Computed values

layer of (100)-oriented o-Hf0.5Zr0.5O2 with an amorphous SiO2 underlayer, added Al atom (bonded to 4 O at 1.74 to 1.85 Å; 1.3 Å into the orthorhombic Hf0.5Zr0.5O2 from the interface) at an O vacancy with 2 Al in place of Hf and Zr beside it (charge 0; 1.1 Å into the orthorhombic Hf0.5Zr0.5O2 from the interface) in a stack
functional: r²SCAN ΔSCF on HSE06 geometries
remark: atoms' shifts narrowly missed their lab check; one small model of the interface; the alloy is an ordered stand-in
core-level Al 2p binding energy (from the valence band maximum of orthorhombic Hf0.5Zr0.5O2, calibrated to one measured line): 72.07 eV

monoclinic hafnium oxide, lanthanum-for-hafnium substitution next to a tantalum-for-hafnium substitution, minimum-energy configuration at every charge state
functional: DD-r²SCAN
remark: not checked against measurements
transition level above valence band (0/-1): 5.20 eV
pressure coefficient of the transition level's height above the valence band (0/-1): 18 meV/GPa
pressure coefficient of the transition level's depth below the conduction band (0/-1): -10 meV/GPa

aqueous-phase reaction SiH3-SiH3 + OH⁻ (Si–Si cleavage, Si cluster model), 1 further explicit water, etchant at 1 mol/L, associative path
functional: ωB97M-V/SMD//B3LYP-D4
remark: this method missed its lab check; with so few waters the separated reactants lie too high, so the etchant seems too reactive
electronic energy of the product complex relative to the separated reactants: -127.4 kJ/mol

CH3C(C)NC adsorbed on the I-precovered (2.2 nm⁻²), Al/Co-terminated CoAl(110) surface, A = 0.91 nm²
functional: rev-vdW-DF2
net Bader charge on the adsorbate: -1.66 e
work function change on adsorption: -0.19 eV
highest harmonic wavenumber of the adsorbate: 3035 cm-1

an O vacancy near the interface of SiO2 on the polar faces of Al0.25Ga0.75N, 4.7 Å into the amorphous SiO2 from interface 2, the N face, (000-1), of Al0.25Ga0.75N against SiO2, at a site bonded to 2 Si
functional: HSE06
remark: one site in one model; its rebonding leaves an atom further out short of a bond; this method missed its lab check
effective correlation energy U (charge +1): -1.61 eV

4H-silicon carbide (P63mc), fluorine-for-carbon substitution next to a vanadium-for-silicon substitution, 4H polytype, charge +3, spin 1/2, on the quasi-cubic site of C and the quasi-cubic site of Si, about C1 symmetry, nucleus: Si with 4 C at 1.85 to 1.94 Å and 1 V at 2.62 Å, 2.62 Å from the atom with the most spin
functional: HSE06
net spin on the atom (in its Voronoi cell): 0.015 electrons
net s spin on the atom (in its PAW sphere): 0.003 electrons
net p spin on the atom (in its PAW sphere): -0.001 electrons
net d spin on the atom (in its PAW sphere): 0.007 electrons

cubic BN (F-43m) with Si on 6.25% of the B sites (5.3×10²¹ cm⁻³), periodic array of neutral dopants, at the undoped r2SCAN lattice, no spin-orbit coupling
functional: HSE06 on r²SCAN geometries
remark: this method missed its lab check
calculated change in the band gap on doping (between the host-like band edges): -0.465 eV

Mo(110)-(2×1) with 0.5 ML of O in threefold hollow sites, surface Mo atom (bonded to O and 10 Mo, and to O of the adsorbate; 1.1 Å below the adsorbate-free surface's top heavy atom; one of 3 alike) beside reacted Ti(OiPr)4 (split into C9H21O3Ti (on Mo and O) and C3H7O (on Mo)), at a coverage of 0.55/nm²
functional: r²SCAN ΔSCF on r²SCAN+rVV10 geometries
remark: its lab check passed, but had no case like this; other products may be lower
core-level Mo 3d5/2 binding energy (from the Fermi level, calibrated to one measured line): 228.20 eV
core-level Mo 3d5/2 binding-energy shift (relative to the substrate's own line): 0.31 eV
initial-state part of the Mo 3d5/2 shift (relative to the substrate's own line): 0.43 eV
final-state (screening) part of the Mo 3d5/2 shift (relative to the substrate's own line): -0.12 eV

AlAs (F-43m), in hydrostatic tension
functional: RPBE
hydrostatic tensile stress (at 12% mean linear strain): 9.91 GPa
hydrostatic tensile stress (at 14% mean linear strain): 10.1 GPa
hydrostatic tensile stress (at 16% mean linear strain): 10.1 GPa
hydrostatic tensile stress (at 18% mean linear strain): 9.94 GPa
hydrostatic tensile stress (at 20% mean linear strain): 9.68 GPa

monolayer H-WTe2 on a polar monolayer of α-In2Se3-type Ga2S3, 1×1 on 1×1 cells, the polar layer strained to fit, the polar layer's dipole towards H-WTe2, which lies on its fourfold side
functional: r²SCAN+rVV10
remark: not checked against measurements
valence band offset (H-WTe2's edge minus the polar layer's): 0.549 eV
valence band edge of H-WTe2 relative to the vacuum below the polar layer: -6.507 eV
conduction band offset (H-WTe2's edge minus the polar layer's): -0.342 eV
conduction band edge of H-WTe2 relative to the vacuum below the polar layer: -5.325 eV

an intermediate of the gas-phase ligand exchange Ru(CH2CHCH2)2(cod) + BH3 → RuH(CH2CHCH2)(cod) + BH2CH2CHCH2, singlet, with both the old and the new bonds; cod: 1,5-cyclooctadiene
functional: PBE0-D3(BJ)//ωB97X-D3(BJ)
remark: not checked against measurements
enthalpy at 298 K relative to the separated reactants: -94.8 kJ/mol

bixbyite In2O3 (Ia-3), La on In's site, on the 24d site with 6 O neighbours at a mean 2.19 Å
functional: r2SCAN
remark: this charge state isn't settled
distance from the La atom to its nearest neighbour, O (charge +2): 2.32 Å
displacement of the La atom from the lattice site (charge +2): 0.20 Å

otherwise uncovered (110) surface of AlSb, reaction AsH3(g) + Cl* → AsH2* + HCl(g) (exchange with a surface group; the molecule's H atom bonds to the surface group's Cl atom, and the rest of the molecule stays on the surface) at a surface Al atom, Sb-H at a neighbouring site, 1.61 nm² periodic surface cell
functional: r²SCAN+rVV10
zero-point correction to the adsorption energy before reaction: 0.06 eV
zero-point correction to the reaction energy (from the separated reactants to the separated products): -0.03 eV

wurtzite aluminum nitride, ruthenium-for-aluminum substitution, defect charge 0, electron spin 1/2, point symmetry ~C1
functional: PBEsol on HSE06 geometries
net spin on all the Al atoms: 0.10 electrons
net spin on all the N atoms: 0.29 electrons
net spin on all the Ru atoms: 0.62 electrons

elementary reaction Ti(CH3)Cl3* → Ti(CH2)Cl3* + H* on the Si-terminated (111) surface of C54-phase TiSi2 at a preadsorbed Ti coverage of 17.6 nm⁻², A = 1.36 nm²
functional: harmonic transition-state theory on RPBE//rev-vdW-DF2
remark: the program warned about an electronic state; may be too fast, as any rise to the separated fragments isn't counted
log10 of the reaction probability per collision from the gas (300 °C): 0.0

ZrO2 in the polar orthorhombic Pca2_1 phase, (101) film, -2% biaxial strain, homogeneous switching via Pbcm with O crossing the cation planes
functional: PBEsol
remark: the same calculation in r2SCAN+rVV10 missed its lab check; real films switch at far lower fields
intrinsic coercive field from the path's steepest slope (forward): 12.8 MV/cm
intrinsic coercive field from the path's steepest slope (backward): 12.7 MV/cm

the first intermediate in the aqueous oxidation of the Cd-Te bond of Cd(OH)(H2O)2-TeH (a cluster model of CdTe) by H2O2, 3 further explicit waters, etchant at 1 mol/L, multistep oxidation; at this point: with the bond whole and no new group other than water on the metal after the oxidant has split
functional: ωB97M-V/SMD//B3LYP-D4
Cd-Te Wiberg bond order (bond to the leaving group): 0.31
intrinsic atomic orbital charge on the central Cd: 1.46 e
intrinsic atomic orbital charge on the leaving Te: 0.63 e

MoCl4 adsorbed on the N(CH3)2-precovered Si-terminated Mo3Si(110) surface (3.7 N(CH3)2/nm²), A = 1.35 nm²
functional: r²SCAN+rVV10//rev-vdW-DF2
remark: the same calculation in rev-vdW-DF2 missed its lab check on clean surfaces; the layer rearranges into a higher form than its reference, and a lower one may exist; it may split as it lands; the search may have missed a lower arrangement of the layer
change in adsorption energy from the clean surface (positive if weaker): 0.12 eV

zircon-type hafnium silicate, phosphorus-for-silicon substitution next to a vacant hafnium site, charge 0, spin 1/2, about C1 symmetry, nucleus: O with 1 Si at 1.63 Å and 2 Hf at 2.10 to 2.33 Å, 2.76 Å from the atom with the most spin
functional: PBEsol on HSE06 geometries
remark: this charge is never the stable one; the sign means little, as η is near 1
quadrupole coupling eQVzz/h of ¹⁷O: 2.54 MHz

amorphous Ga-Zn oxide (Ga:Zn = 2:1), O atom (bonded to 2 Ga; 2.51 Å from the defect) at interstitial H (charge -1; as H on metal; nearest metals Ga at 1.6 Å, Ga at 2.5 Å, Ga at 2.9 Å, Ga at 3.0 Å and Ga at 3.2 Å)
functional: HSE06 on r²SCAN geometries
remark: such values missed their lab check; a learned potential made the glass; usually not the lowest form at this charge
quadrupole coupling C_Q of ¹⁷O: -5.60 MHz

cubic zinc sulfide, diffusion of zinc-site tin via zinc vacancies, path: the lowest for long-range travel, charge 0
functional: HSE06
remark: not checked against measurements
migration barrier: 1.32 eV

Ta4N3 (tantalum nitride) (I4/mmm), hydrogen interstitial defect, lowest-energy site, H coordinated by 6 Ta
functional: r2SCAN
remark: rough, from a coarse k-mesh
relaxation volume: 0.5 Å³

amorphous multicomponent oxide with In, Ga and Zn cations in a mole ratio of 3:1:1, O atom (of a hydroxyl; neighbours In at 2.21 Å (which has 6 O), In at 2.23 Å (6 O), In at 2.29 Å (6 O); H at 0.972 Å; 0.97 Å from the defect) at interstitial H (charge +1; as a hydroxyl; nearest metals In at 2.6 Å, In at 2.6 Å, In at 2.6 Å, Ga at 2.7 Å and In at 2.8 Å)
functional: LAK on r²SCAN geometries
remark: such values missed their lab check; a learned potential made the glass; includes a lasting rearrangement of the glass
quadrupole coupling C_Q of ¹⁷O: -6.66 MHz
field-gradient asymmetry η: 0.56

wurtzite gallium nitride, oxygen-for-nitrogen substitution next to a fluorine interstitial defect, charge 0, Cs symmetry, atom: the defect's O, with 3 Ga and 1 F as neighbours
functional: r2SCAN
single-atom (Einstein) wavenumber (stiffest axis, with all other atoms held): 667 cm-1
single-atom (Einstein) wavenumber (middle axis, with all other atoms held): 432 cm-1
single-atom (Einstein) wavenumber (softest axis, with all other atoms held): 304 cm-1

elementary step TaCl5* → TaCl4* + Cl* on the Si-terminated (10-12) surface of TaSi2 at a preadsorbed Si coverage of 11.8 nm⁻², A = 1.53 nm²
functional: harmonic transition-state theory on r²SCAN+rVV10//rev-vdW-DF2
remark: the same calculation in rev-vdW-DF2 missed its lab check on clean surfaces' barriers; may be too fast, as any rise to the separated fragments isn't counted
log10 of the reaction probability per collision from the gas (300 °C): 0.0

molybdenum disulfide (MoS2), recoiling S atom, 2H, PKA with 3 Mo neighbours, 150 atoms, T = 0 K, r2SCAN+rVV10 lattice, direction [-1 0.04 0.96 0.42], 4° from the closest bond vector, passing 0.2 Å from the Mo atom 2.4 Å ahead
functional: r²SCAN molecular dynamics
greatest kinetic energy of any other atom (after a recoil of 6.91 eV): 3.1 eV
greatest kinetic energy of any other atom (after a recoil of 11.9 eV): 5.9 eV
greatest kinetic energy of any other atom (after a recoil of 17.2 eV): 9.1 eV
greatest kinetic energy of any other atom (after a recoil of 20.6 eV): 11.3 eV
greatest kinetic energy of any other atom (after a recoil of 22.6 eV): 12.5 eV
greatest kinetic energy of any other atom (after a recoil of 24.8 eV): 13.9 eV

parallel bilayer of CdI2-type ZnCl2 on GaS sliding from AbbA BcA to AbbA CaB stacking, stacking sequence read from the bottom up, capital letters denote anions, lattice-matched by strain
functional: LDA
remark: not checked against measurements
lattice constant: 3.508 Å
change in the electrostatic potential step (vacuum above minus below): 18.3 mV
switchable 2D polarization (half the magnitude of the change in the vertical dipole per area): 0.081 pC/m
sliding barrier (out of AbbA BcA stacking): 10.81 meV per unit cell
sliding barrier per area (out of AbbA BcA stacking): 1.015 meV/Å²
sliding barrier (out of AbbA CaB stacking): 9.00 meV per unit cell

Si-N bond breaking by H2F3⁻(aq) in SiCN modeled as a Si(CH3)3-NHSiH3 cluster, 3 extra explicit H2O, [etchant] = 1 M, direct route, no adduct
functional: ωB97M-V/SMD//B3LYP-D4
remark: this method missed its lab check; ωB97M-V's Si-N barriers are far below those from measured etch rates
Gibbs energy barrier at 25 °C (largest rise from the reactants or any minimum reached first): 52.2 kJ/mol
log10 of the Eyring rate per bond in s⁻¹ (25 °C, 1 mol/L of etchant): 3.7
log10 of the second-order Eyring rate constant per bond in L mol⁻¹ s⁻¹ (25 °C, dilute limit): 3.7

wurtzite ZnO (P63mc), Al on Zn's site next to a vacancy of Zn, charge -1, C1 symmetry, local vibrational mode: the highest of 7 found about its light atoms, mainly a stretch of O-Al
functional: RPBE at r²SCAN's lattice
remark: its lab check passed, but had no case like this; the defect has a further local mode, which wasn't calculated
harmonic wavenumber: 796 cm-1

amorphous InGaZnO4 of low density (5.24 g/cm³), O atom (bonded to 1 In, 1 Ga and 1 Zn; 2.32 Å from the defect) at interstitial H (charge +1; as a hydroxyl; nearest metals Zn at 2.5 Å, Zn at 2.6 Å, Ga at 3.3 Å, Zn at 3.4 Å and In at 3.4 Å)
functional: LAK on r²SCAN geometries
remark: such values missed their lab check; a learned potential made the glass; includes a lasting rearrangement of the glass
quadrupole coupling C_Q of ¹⁷O: 2.21 MHz

parallel-stacked bilayer WSi2N4 (AbBcBbA BcCaCcB), out-of-plane pressure of 2 GPa, stacking labeled bottom to top, anions in uppercase
functional: HSE06 on r²SCAN+rVV10 geometries
remark: not checked against measurements
mean electrostatic potential at the upper layer's atoms minus the lower's: 183.5 mV

Ru36Al54N10 with an amorphous structure, melt-and-quench method
functional: PBEsol
remark: a learned potential made the glass
shortest distance from N to the nearest N: 2.63 Å
shortest distance from N to the nearest Ru: 1.92 Å
shortest distance from N to the nearest Al: 1.82 Å
shortest distance from Ru to the nearest Ru: 2.38 Å
shortest distance from Ru to the nearest Al: 2.33 Å
shortest distance from Al to the nearest Al: 2.40 Å